Simulation summary

PET-OMat-S (machine-learned potential) gives Zr4SeTe7 [P3m1] (remark: doubtful: it includes the strain energy of another functional's geometry) a ΔEf of -0.84 eV/atom.
HSE06@PBE gives tetragonal indium gallium phosphide (InGa2P3) [I-4m2] (uniaxial [100] strain of -3.6%, laterally clamped) a calculated bandgap energy of 1.88 eV.
LDA predicts that Au2AgIn [P-6m2] (at 0.5 GPa) has a D(E) averaged from about 0.4 eV below to about 0.4 eV above EF of 0.315 states/eV per atom.
r2SCAN+rVV10 predicts that Ga4AlP2As3 [R3m] has a calculated direct band gap of 1.550 eV.
WC gives orthorhombic ordered Hf0.25Zr0.5Ti0.25Si [Pmm2] (at 3 GPa) a calculated bandgap energy of 0.00 eV.
PBEsol predicts that monoclinic SnGeSiN4 [Pm] (+0.5% uniaxial deformation along [100]) has a CBM effective mass of 0.28 m_0.
PET-OMat-S (machine-learned potential) gives rhombohedral intermetallic NbCoAl10 [R-3] a ΔEf of -0.16 eV/atom.
MACE-MPA-0 (machine-learned potential) gives rhombohedral SbAlO3 [R-3c] a ΔEf of -2.05 eV/atom.
revPBE predicts that tetragonal Ti2CN [P4/mmm] has a mean atomic volume of 10.0 Å³/atom.
PBE predicts that cubic yttrium manganese sulfide (YMnS3) [Pm-3m] has a D(E) averaged from about 0.2 eV below to about 0.2 eV above EF of 0.252 states/eV per atom, a spin polarization near EF of -15.99 % and a maximum spin magnetic moment on a single atom of 3.270 μ_B.
vdW-DF-cx gives a free-standing 2D crystal of ordered GaTe0.5Se0.5 a min. optical phonon freq. at Γ (imag. as negative) of 45.48 1/cm.
HSE06@PBE gives orthorhombic Sr2OI2 [Ibam] a calculated bandgap energy of 4.40 eV.
PBE gives trigonal MnHgSSe [P3m1] a mean atomic volume of 25.9 Å³/atom.
SCAN predicts that MnPt3 [P4/mmm] (remark: not the ground state; doubtful: it includes the strain energy of another functional's geometry) has a ΔEf of -0.57 eV/atom.
LAK predicts that orthorhombic strontium bismuth tantalum oxide (Sr2BiTaO6) [Amm2] has a calculated direct band gap of 1.970 eV.
PBEsol predicts that cubic ordered Ta3Ge0.5Si0.5 [Pm-3] ((110) plane strained biaxially by +1%) has a mean atomic volume of 16.7 Å³/atom.
r²SCAN predicts that monoclinic La2GeSiO7 [Cm] (remark: doubtful) has an orientationally averaged effective hole mass (harmonic average) of 1.651 m_0.
PET-OMAD-S (machine-learned potential) gives tetragonal lead zinc tin selenide (PbZnSnSe4) [I-4] (+2% uniaxial deformation along [001]) a total energy per atom referenced to zero strain of 0.835 meV atom⁻¹ and a uniaxial stress (+ tensile, − compressive) of 0.461 GPa.
LDA gives TiZr3Se4Te4 [P3m1] a D(E) averaged from about 0.4 eV below to about 0.4 eV above EF of 0.322 states/eV per atom.
PET-MAD-S 1.6 (machine-learned potential) predicts that tetragonal Cu2PbGeS4 [I-4] (remark: without LO-TO splitting) has a highest optical phonon frequency at Γ of 335 1/cm.
HSE06@PBE gives trigonal calcium tin iodide (Ca3SnI8) [P3m1] a calculated direct band gap of 2.851 eV.
SevenNet-0 (machine-learned potential) gives a free-standing 2D crystal of cupric oxide (in the unit cell of SnO) (remark: doubtful) a min. optical phonon freq. at Γ (imag. as negative) of 214.3 1/cm.
PBEsol predicts that monoclinic intermetallic WNbAl6 [C2/m] has a ΔEf of -0.27 eV/atom.
HSE06@PBE predicts that CaGa2P2 [P63/mmc] (+0.8% biaxial strain in the (0001) plane) has a calculated direct band gap of 1.150 eV.